Crystal; System; Functional; Remark; C_Q (e²qQ/h) of ⁶⁷Zn [MHz]; Electric field gradient asymmetry parameter
amorphous InGaZnO4 (a-InGaZnO4); "Zn atom (neighbours O at 1.91, 2.01, 2.07 and 2.34 Å; nearest metal Ga at 2.98 Å; 2.04 Å from the defect) at an O vacancy (charge +2; the missing O was bonded to 1 In, 1 Ga and 1 Zn; nearest metals Zn at 2.0 Å, Ga at 2.3 Å, In at 2.5 Å, Ga at 3.1 Å and Ga at 3.3 Å)"; DFT (r2SCAN); "such values missed their lab check; a learned potential made the glass"; 39.7; 0.13